Simulation summary

According to RPBE ΔSCF on r2SCAN+rVV10 geometries, a surface Ru atom (bonded to 6 Al and 4 Ru, and to Br of the adsorbate; level with the adsorbate-free surface's top heavy atom; one of 3 alike) beside reacted SiBr4 (split into BrSi (on Ru), 2 × Br (on Al and Ru) and Br (on Ru)) on pristine RuAl(110) (areal coverage of 1.00 per square nanometer) (remark: its lab check passed, but had no case like this; other products may be lower) has a Ru 3d5/2 core-level shift with respect to the substrate line of 0.05 eV.